First-principles data

HSE06 predicts that InAsS (space group Pnma) has a computed band gap of 1.60 eV. r2SCAN predicts that Sr2TiRuO6 (space group P4/mmm) (remark: the magnetic order is undecided) has a net spin moment of 0.00 μ_B/atom. G₀W₀@r²SCAN (with r²SCAN's spin-orbit coupling added) gives Ca3SnSe4 (space group P4/mmm) a computed direct QP gap (G₀W₀+SOC) of 0.88 eV and a computed minimum direct gap minus fundamental gap from G0W0 with spin-orbit coupling of 0.00 eV. r²SCAN+rVV10 predicts that LiSb3O4Cl2 (space group Amm2) has a modulus of rigidity (G) of 29 GPa and an elastic modulus of 76 GPa.